Calculations on the point defect Ag_Cd (site 2 of 2) in ordered Mg0.5Cd0.5Se (Cm) (1 out of 8) with MS0 yield a net spin moment of the cell of 0.999 μB and a largest spin moment on one atom of 0.186 μB.
With LDA, we obtain for the neutral point defect Va_In (site 1 of 3) in In3Ga5P7As (Pmm2) (supercell of 32 atoms) (remark: doubtful) a net spin moment of the cell of 0.001 μB and a largest spin moment on one atom of 0.000 μB.
Calculations on the point defect Cl_S (site 3 of 4) in ordered SnS1.6Se0.4 (P-3m1) (1 out of 24) with r2SCAN+D3(BJ) (remark: doubtful) yield a net spin moment of the cell of 0.256 μB and a largest spin moment on one atom of 0.024 μB.
Calculations on the neutral point defect O_i in BaNiSe2O8 (R-3) (supercell of 36 atoms) with r2SCAN yield a net spin moment of the cell of 6 μB and a largest spin moment on one atom of 1.710 μB.
With r2SCAN, we obtain for the point defect P_S in AgInGeS4 (I-4) (1 out of 20) a net spin moment of the cell of 1 μB and a largest spin moment on one atom of 0.404 μB.
With PBEsol, we obtain for the point defect Pb_Ga (site 1 of 2) in InGaAlP3 (Pm) (1 out of 4) (remark: doubtful) a net spin moment of the cell of 0.250 μB and a largest spin moment on one atom of 0.031 μB.
Calculations on the point defect Fe_Sn in cubic barium metastannate (Pm-3m) (1 out of 8) with r2SCAN+rVV10 yield a net spin moment of the cell of 4 μB and a largest spin moment on one atom of 3.502 μB.
With PBEsol, we obtain for the neutral point defect Va_Cd (next to 3 S and 1 Se) in Mg3Cd3S5Se (Pm) (supercell of 24 atoms) (remark: doubtful: the moment doesn't fit the electron count, so bands are partly filled on this k-mesh) a net spin moment of the cell of 0.784 μB and a largest spin moment on one atom of 0.200 μB.
Calculations on the point defect Ta_Al in NiAl2O4 (nickel(II) aluminate) (I41/amd) (1 out of 8) with HSE12s yield a net spin moment of the cell of 6 μB and a largest spin moment on one atom of 1.755 μB.
With PBEsol, we obtain for the point defect Se_Br (3-fold site) in KBr2Cl (Cm) (1 out of 16) a net spin moment of the cell of 1 μB and a largest spin moment on one atom of 0.389 μB.
Calculations on the point defect Si_B in Be2BO3F (R-3c) (1 out of 6) with r2SCAN yield a net spin moment of the cell of 1 μB and a largest spin moment on one atom of 0.134 μB.
Calculations on the point defect Ge_P (site 1 of 2) in NaP2SbS6 (P21) (1 out of 8) with PBEsol (remark: doubtful: the moment doesn't fit the electron count, so bands are partly filled on this k-mesh) yield a net spin moment of the cell of 0.501 μB and a largest spin moment on one atom of 0.052 μB.
With TASK, we obtain for the point defect Pb_Ga in Cu2Ga2S3Te (C2) (1 out of 8) (remark: doubtful: the moment doesn't fit the electron count, so bands are partly filled on this k-mesh) a net spin moment of the cell of 0.824 μB and a largest spin moment on one atom of 0.072 μB.
Calculations on a neutral In vacancy (site 2 of 2) in CdIn2Se4 (I-42m) (28-atom cell) with PBEsol yield a net spin moment of the cell of 1 μB and a largest spin moment on one atom of 0.215 μB.
Calculations on the neutral point defect Va_F (site 3 of 4) in BaBr2F8 (barium tetrafluoridobromate(III)) (I-4) (supercell of 44 atoms) with r2SCAN+rVV10 yield a net spin moment of the cell of 1 μB and a largest spin moment on one atom of 0.324 μB.
Calculations on the neutral point defect Va_Cd in CdIn2S2Se2 (C2) (supercell of 35 atoms) with r2SCAN+D3(BJ) yield a net spin moment of the cell of 2 μB and a largest spin moment on one atom of 0.400 μB.
With r2SCAN, we obtain for Ir substituting for V in tetragonal scheelite BiVO4 (I41/a) (1 in 4) a net spin moment of the cell of 2 μB.
With LDA+U, we obtain for S substituting for N (next to 2 C) in FeC6N6H8O2 (C2/m) (1 in 12) a net spin moment of the cell of 9 μB and a largest spin moment on one atom of 3.527 μB.
Calculations on the point defect N_C in MoMnGaC (P63mc) (1 out of 8) with HSE06 yield a net spin moment of the cell of 24.17 μB and a largest spin moment on one atom of 3.594 μB.
With vdW-DF-cx, we obtain for Si substituting for B (site 2 of 4) in Ga3AlB4N8 (P3m1) (25% Si) (remark: doubtful) a net spin moment of the cell of 0.211 μB and a largest spin moment on one atom of 0.023 μB.
With PBEsol, we obtain for vanadium substituting for Ga in zincblende gallium monophosphide (F-43m) (1 out of 27) a net spin moment of the cell of 2 μB and a largest spin moment on one atom of 1.583 μB.
Calculations on the neutral point defect Va_As in monazite-type lanthanum orthoarsenate (P21/c) (supercell of 24 atoms) with TASK yield a net spin moment of the cell of 1 μB and a largest spin moment on one atom of 0.375 μB.
With SCAN+rVV10, we obtain for the point defect Hg_Al in Ga3AlN2P2 (Amm2) (1 out of 4) (remark: doubtful) a net spin moment of the cell of 0.154 μB and a largest spin moment on one atom of 0.021 μB.
Calculations on the point defect Pt_Ge in gamma-magnesium orthogermanate (1 out of 8) with r2SCAN+D3(BJ) yield a net spin moment of the cell of 2 μB and a largest spin moment on one atom of 0.950 μB.
With r2SCAN+rVV10, we obtain for the point defect P_O (next to 6 Ba) in Ba3NiO4 (R-3c) (1 out of 16) a net spin moment of the cell of 9 μB and a largest spin moment on one atom of 1.463 μB.
Calculations on Mg substituting for V (site 1 of 2) in MnV2ZrO6 (R3) (1 in 8) with r2SCAN+rVV10 yield a net spin moment of the cell of 7 μB and a largest spin moment on one atom of 4.258 μB.
With PBEsol, we obtain for the point defect In_Zn (site 1 of 2) in Mg4Zn3O7 (R-3m) (16.7% In substitution) (remark: doubtful) a net spin moment of the cell of 0.153 μB and a largest spin moment on one atom of 0.043 μB.
With revPBE0, we obtain for the point defect C_Se in PbSe2 (lead diselenide) (I4/mcm) (6.25% C substitution) (remark: doubtful: the moment doesn't fit the electron count, so bands are partly filled on this k-mesh) a net spin moment of the cell of 0.750 μB and a largest spin moment on one atom of 0.179 μB.
Calculations on the neutral point defect N_i in H2HgNCl (Pmma) (supercell of 40 atoms) with EV93 yield a net spin moment of the cell of 1 μB and a largest spin moment on one atom of 0.323 μB.
Calculations on the point defect Zn_In (site 1 of 2) in RbAcIn2Br6 (R3) (1 out of 6) with PBEsol yield a net spin moment of the cell of 1 μB and a largest spin moment on one atom of 0.325 μB.
Calculations on the point defect Pb_Ga in Na3GaF6 (sodium hexafluorogallate) (R-3) (1 out of 4) with PBEsol+D3(BJ) yield a net spin moment of the cell of 1 μB and a largest spin moment on one atom of 0.313 μB.
With r2SCAN, we obtain for Cs6Na3Ir3O2Cl16 (P1) (middle pair) a net spin moment of the cell of 2 μB, a largest spin moment on one atom of 0.489 μB and an interaction energy of the pair (negative for attraction) of -0.031 eV.